Computed values

HSE06 run on Zn3HgSSe3 in Pm finished: formation energy = -0.71 eV/atom
r2SCAN run on CaPdPO6 in P312, fixed BaPdPO6 cell finished: elastic constant C44 = 5.42 GPa, Poisson's ratio (Hill average) = 0.291
vdW-DF-C09 run on BaLaAlO4 in Imma finished: hole mass (harmonic mean over directions) = 1.674 m_e
PBEsol run on In2Ga4P3Sb3 in P3m1 finished: formation energy = -0.14 eV/atom